optB88-vdW on rev-vdW-DF2 geometries gives an ordered monolayer of the carboxylic acid C12H25NO2 (R-COOH → RCOO* + H*, R = 11-aminoundecyl, H* on a surface anion) on bare wurtzite ZnO(10-10) (4.47 molecules per nm², 3 per cell) (remark: this kind of calculation missed its lab check; such changes were mostly too negative) a work function shift ΔΦ on coating (vacuum-level step, excluding band bending) of -1.07 eV.

RPBE//r2SCAN+rVV10 predicts that the reaction N-H* + TiCp(NMe2)3 → N-Ti(C5H5)(NMe2)2* + HNMe2 (first ligand exchange) on (0001) face of β-Si3N4 bearing 6.0 NH2 and 6.0 NH per 100 Å² (periodic cell with a 1.50 nm² cross section) (remark: r2SCAN+rVV10 missed its lab check on barriers; includes a rearrangement after desorption) has an overall barrier Eb (biggest climb from any state to a downstream state, up to and including desorption) of 2.99 eV.

HISS predicts that an O vacancy with 2 N in place of 2 O beside it near the interface of amorphous Al2O3 on ZnO(11-20) (within non-crystalline Al2O3, 0.5 Å from interface no. 1) (remark: one site in one model; the same calculation in HSE06 missed its lab check) has an Et − Ev (+1/0), ZnO of 2.71 eV.

LAK on r2SCAN geometries predicts that a Ga atom (bonded to 5 O; 3.91 Å from the defect) at an O vacancy with one H 2.2 Å away (charge -1; as H on metal; the missing O was bonded to 1 In, 1 Ga and 2 Zn; the metals nearest to the vacant site are Ga at 1.7 Å, Zn at 1.8 Å, Zn at 2.3 Å, In at 2.4 Å and Zn at 2.9 Å) in amorphous InGaZnO4 (cooled at 3 K/ps) (remark: such values missed their lab check; a learned potential made the glass; metals trap two of the electrons, and in HSE06 such forms are almost never as stable as charge +1) has a NQCC C_Q for Ga-71 of -13.0 MHz.

r²SCAN gives an In atom (bonded to 5 O; 3.59 Å from the defect) at an O vacancy (charge +2; the missing O was bonded to 2 Ga; nearest metals Ga at 2.2 Å, Ga at 2.7 Å, Ga at 2.9 Å, In at 3.4 Å and In at 3.5 Å) in amorphous In-Ga oxide (In:Ga = 1:2) (remark: not checked against measurements; a learned potential made the glass; without the cell's charged background, about 0.2 eV higher per unit of positive charge; with the core hole its sign may differ) an initial-state In 1s binding energy relative to the average for indium in the defect-free film of 0.57 eV and an initial-state chemical shift of the In 1s XPS binding energy from the same atom's defect-free value of -0.06 eV.

harmonic transition-state theory on r2SCAN+rVV10//rev-vdW-DF2 gives the reaction Ti(N(CH3)2)2Cl2* + H* → Ti(N(CH3)2)2Cl* + HCl* on Si-terminated C54-TiSi2(111) precovered with 13.9 H per nm² (1.36 nm² cell) (remark: the same calculation in rev-vdW-DF2 missed its lab check on clean surfaces' barriers; the surface itself rearranges; the barrier may be too high, as the path starts above the reactants' lowest state; the layer rearranges into a higher form than its reference, and a lower one may exist; may include a further rebuilding of the surface; may be too fast, as any rise to the separated fragments isn't counted) a log₁₀(k1/s⁻¹), forward step, per site with θ = 1 for each adsorbed reactant, T = 200 °C of -11.5, a log₁₀(k1/s⁻¹), forward step, per site with θ = 1 for each adsorbed reactant, T = 300 °C of -7.2 and a log₁₀(k1/s⁻¹), forward step, per site with θ = 1 for each adsorbed reactant, T = 400 °C of -4.1.

rev-vdW-DF2//r2SCAN+rVV10 predicts that the reaction Ge2H6(g) → Ge2H5* + H* (dissociative adsorption) at the two atoms of one dimer (bare Ge and bare Ge) on otherwise chlorine-terminated Ge(001) 2x1 surface (2.56 nm² slab cell) (remark: not checked against measurements) has a reactant adsorption energy (negative if bound) of -0.79 eV and a reaction energy relative to the separated reactants of -1.54 eV.

r²SCAN predicts that an O atom (bonded to 3 In and 1 Zn; 2.70 Å from the defect) at an O vacancy holding one H (charge -1; as H on metal; the missing O was bonded to 2 In, 1 Ga and 1 Zn; nearest metals Zn at 2.0 Å, Ga at 2.1 Å, In at 2.3 Å, In at 2.5 Å and In at 3.2 Å) in In-Ga-Zn oxide (amorphous, 3:1:1 metal atomic ratio) (remark: such values missed their lab check; a learned potential made the glass; it may ionize in a larger cell; metals trap two of the electrons, and in HSE06 such forms are almost never as stable as charge +1) has a C_Q(¹⁷O) of -2.54 MHz and an asymmetry ηQ of the quadrupole coupling tensor of 0.24.

DD-r2SCAN predicts that Cu on Ga's site next to Sn on Ga's site in zinc-blende GaAs [F-43m] (in its lowest form at each charge) has a defect relaxation volume for q = 0 of 6.0 Å^3, a lowest (most negative or least positive) strain derivative of the formation energy among defect orientations, (001) biaxial tension, q = 0 of -69 meV/%, a biaxial strain coefficient of the defect formation energy ((001) plane, tensile positive), highest value over all orientations, charge state 0 of -3 meV/%, a strain derivative of the defect formation energy for uniaxial stress along [110] (tensile strain positive), charge state 0, minimum over defect orientations of -40 meV/% and a strain sensitivity of the defect formation energy under [110] uniaxial tensile stress, signed maximum over orientations (q = 0) of 26 meV/%.

HSE06 on r2SCAN geometries predicts that a recoiling C atom in SiC [P63mc] (polytype 4H, site: one of the inequivalent positions, coordination: 4 Si, cell: 192 atoms at 0 K, recoil: ≈3° off a bond axis and away from that neighbor, angle to closest bond direction: 68°, angle to c: 112°, impact parameter: 1.6 Å to Si lying 3.2 Å ahead, recoil energy: 22.6 eV, one run) (remark: not checked against measurements) has a stored energy E_stored of the displacement damage after structural relaxation of 11.86 eV.

rev-vdW-DF2//r2SCAN+rVV10 gives HNMe2 adsorbed on GaN(0001), with three Cl for every four top Ga atoms (molecular adsorption, coverage 0.95 nm⁻²) (remark: not checked against measurements; the slab has an unscreened polarization field) an adsorption energy, negative when adsorption is favourable of -0.30 eV.

PBEsol ΔSCF on r2SCAN+rVV10 geometries gives an N atom (bonded to 2 C and Mo) of intact adsorbed Mo(NtBu)2(NMe2)2 on F/a-SiO2 at 4.1 F atoms nm⁻² (adsorption density 0.69 nm⁻²) (remark: not checked against measurements; one small patch, and a learned potential made the glass; the surface is metastable, as it has a lower form) a N 1s binding energy shift with respect to N bonded to 2 C and Mo in vapour-phase Mo(NtBu)2(NMe2)2 of 0.84 eV.

ωB97M-V//ωB97X-D3(BJ) predicts that Ga(CH3O)2(CH3) + CH3OH → Ga(CH3O)3 + CH4 (gas-phase protonolysis) (remark: this method missed its lab check on activation energies) has a Δ‡H at 298 K (singlet PES, referenced to separated reactants) of 66.7 kJ/mol.

r²SCAN predicts that an O atom (bonded to 3 In and 1 Ga; 2.75 Å from the defect) at interstitial H (charge +1; as a hydroxyl; nearest metals In at 2.5 Å, In at 2.6 Å, Ga at 2.6 Å, Zn at 2.7 Å and In at 2.7 Å) in amorphous In-Ga-Zn oxide (In:Ga:Zn = 2:1:3) (remark: such values missed their lab check; a learned potential made the glass) has a C_Q(¹⁷O) of 2.01 MHz and an asymmetry ηQ of the quadrupole coupling tensor of 0.78.

rev-vdW-DF2 predicts that atomic oxygen occupying a subsurface interstice of aluminum/ruthenium-terminated RuAl(110) (areal oxygen concentration 1.3 nm⁻², lowest-energy configuration with the atom in the first 2.15 Å below the surface) has a z(O) − z(top atoms of clean surface) of -0.87 angstrom, a nearest O–Al separation of 1.84 angstrom, a nearest O–Ru separation of 2.19 angstrom and an O Bader charge of -1.42 e.

r2SCAN+rVV10 predicts that polar orthorhombic (Pca21) Hf0.75Zr0.25O2 with Sc on 6.25% of the cation sites and compensating vacancies on 1.56% of the O sites (fully relaxed at zero stress, one Hf23Zr7Sc2O63 special quasirandom structure, uniform switching path that exchanges the polar and spacer layers) has a mean anion displacement between the two polarization states, relative to the cations of 0.548 angstrom and a Z* of an anion averaged over its travel of -1.95 e.

r2SCAN-D4//ωB97X-D3(BJ) predicts that the gas-phase adduct of Pt(CH3)2(CO) with Cl2 preceding oxidative addition to form Pt(CH3)2Cl2(CO) (singlet state) (remark: not checked against measurements) has a ΔH(298 K) relative to separated reactants of -51.4 kJ/mol.

HSE06 on r2SCAN geometries gives a Ga atom (bonded to 4 O; 3.51 Å from the defect) at an O vacancy (charge 0; the missing O was bonded to 1 In and 2 Ga; nearest metals Ga at 1.4 Å, In at 1.7 Å, Ga at 2.6 Å, Ga at 3.5 Å and Ga at 3.5 Å) in In-Ga-O in the amorphous phase (In:Ga at. ratio 1:5) (remark: such values missed their lab check; a learned potential made the glass; includes a lasting rearrangement of the glass) a NQCC C_Q for Ga-71 of 17.5 MHz.

transition-state theory on r2SCAN+rVV10 gives one Kr atom in organosilicate glass (SiCOH) with one methyl group to each Si (modelled as Si22C22O33H66) (at one cell's bottleneck, centred 1.96 Å from the nearest atom of the undisturbed glass, closest contact Kr to H 2.66 Å) (remark: not checked against measurements; the glass is a bond-switching model; uncertain by an order of magnitude or more; a real film may be far more permeable) a base-10 logarithm of the gas permeability of that cell in mol/(m·s·Pa) at 25 °C in the dilute limit of -26.0, a base-10 logarithm of the gas permeability of that cell in mol/(m·s·Pa) at 200 °C in the dilute limit of -21.6 and a base-10 logarithm of the gas permeability of that cell in mol/(m·s·Pa) at 400 °C in the dilute limit of -19.3.

DFT-LDA gives an anatase-type TiO2–HfO2 superlattice with (100) stacking (3 and 1 cation planes in turn, stress-free, space group P21/m, the ideal anatase cell's axes, single domain at 0 K and fixed strain) (remark: the same calculation in r2SCAN+rVV10 missed its lab check) an out-of-plane εr between E = ±1 MV/cm of 66.5, a field-induced out-of-plane polarization at 1 MV/cm of 5.80 μC/cm² and an energy storage density (ESD) for a cross-plane field of 1 MV/cm of 2.79 J/cm³.

B3LYP-D4/C-PCM predicts that the second transition state in the aqueous cleavage of the Ge-Ge bond of Ge(OH)3-GeH3 (a cluster model of germanium) by HF with H3O⁺ (3 further explicit waters, etchant at 1 mol/L, its parts already together, associative path; at this point: Ge-Ge breaks and 2 H transfers) has an interatomic distance r(Ge-Ge) for the bond to the departing group of 3.571 angstrom and a modulus of the imaginary frequency ωi of 53 cm-1.

binary-encounter-Bethe (BEB) theory on G0W0 levels//ωB97X-D3(BJ) predicts that gaseous SiH2(OEt) (name: ethoxodihydridosilicon) (remark: not checked against measurements) has an incident electron energy at maximum ionization cross section of 72 eV.

HSE predicts that the Al–Al complex (AlSi–AlSi) in ZrSiO4 [I41/amd] (charge -1, spin 1/2, about Cs symmetry, nucleus: Zr with 8 O at 2.08 to 2.32 Å, 2.22 Å from the atom with the most spin) (remark: this charge is never the stable one; the isotropic part lacks core polarization) has an anisotropic component (A∥ − A_iso)/2 of the ⁹¹Zr hyperfine tensor of 0.55 MHz.

optB88-vdW//rev-vdW-DF2 gives Al(N(CH3)2)3 adsorbed on Al/Ni-terminated NiAl(110) precovered with 1.2 iPr-dad per nm² (1.64 nm² cell, iPr-dad: 1,4-diisopropyl-1,4-diazabutadiene) (remark: the same calculation in rev-vdW-DF2 missed its lab check on clean surfaces) a surface binding energy of the adsorbate, Eb (negative if bound) of -2.28 eV and a weakening of adsorption relative to the clean surface (positive if weaker) of 0.41 eV.

r²SCAN gives wurtzite-type GaN with chromium substituted on 4.17% of the cation sites (zero external stress, random alloy modelled by one Ga46Cr2N48 SQS) (remark: the same calculation in r2SCAN+rVV10 missed its lab check; the gap is narrow, which makes responses unsure) an ε∞ perpendicular to c of 5.72 and an εzz^∞ (z ∥ c) of 5.74.

HISS predicts that a Ge•(Si₂Ge) dangling bond near the relaxed Si0.5Ge0.5(001)/SiO2 boundary (0.5 Å into the Si0.5Ge0.5 from interface 2, total charge 0, reaction: Ge-H + H2O → Ge-OH + H2) (remark: one path at one site in one model; the products have a lower arrangement; not checked against measurements) has an energy of the final configuration relative to an isolated uncharged passivated centre and one H2O molecule in vacuum of 1.07 eV.

ωB97M-V//ωB97X-D3(BJ) gives the reactant complex of the gas-phase abstraction Nb(N(CH3)2)5 + OH → Nb(CH3NCH2)(N(CH3)2)4 + H2O (doublet state) (remark: not checked against measurements) a ΔH(298 K) relative to separated reactants of -200.3 kJ/mol.

r2SCAN+rVV10//rev-vdW-DF2 predicts that the surface reaction CH3CH2OH_ads → CH3CH2O_ads + H_ads on Mo(110) with 1.7 × 10¹⁴ cm⁻² of preadsorbed C6H6 (simulation cell of 1.75 nm² in the surface plane) (remark: the same calculation in rev-vdW-DF2 missed its lab check on clean surfaces' barriers) has an activation energy from the adsorbed reactant of 0.12 eV and a reverse reaction barrier with respect to separately adsorbed products of 1.92 eV.

PBE0-D3(BJ)//ωB97X-D3(BJ) predicts that the gas-phase dissociative electron attachment e⁻ + CrO2Et2 → Cr(O)Et2 + O⁻ (remark: not checked against measurements; the double hybrid and the other functionals disagree) has a thermochemical reaction threshold ΔE(0 K) of 3.55 eV.

ωB97M-V//ωB97X-D3(BJ) predicts that the gas-phase dissociation AsMe2(NiPr2)⁺ → AsMe(NiPr2) + CH3⁺ (remark: not checked against measurements; the ion is at best metastable) has a ΔE_diss(0 K) of 5.24 eV.

r²SCAN predicts that an O atom (bonded to 2 Ga and 1 Zn; 2.51 Å from the defect) at an O vacancy holding one H (charge -1; as H on metal; the missing O was bonded to 3 Ga; nearest metals Ga at 1.6 Å, Ga at 1.7 Å, Ga at 2.2 Å, Zn at 3.3 Å and Ga at 3.5 Å) in Ga-Zn-O in the amorphous phase (Ga:Zn at. ratio 2:1) (remark: such values missed their lab check; a learned potential made the glass; metals trap two of the electrons; the sign means little, as η is near 1) has a C_Q(¹⁷O) of 5.21 MHz and an asymmetry ηQ of the quadrupole coupling tensor of 0.93.

binary-encounter-Bethe (BEB) theory on G0W0 levels//ωB97X-D3(BJ) predicts that gaseous tmeda (name: tetramethylethylenediamine) (remark: not checked against measurements) has a Maxwellian electron-impact ionization rate coefficient at Te = 2 eV of 7e-16 m³/s, a Maxwellian electron-impact ionization rate coefficient at Te = 3 eV of 4.9e-15 m³/s, a Maxwellian electron-impact ionization rate coefficient at Te = 5 eV of 3e-14 m³/s and a Maxwellian electron-impact ionization rate coefficient at Te = 10 eV of 1.6e-13 m³/s.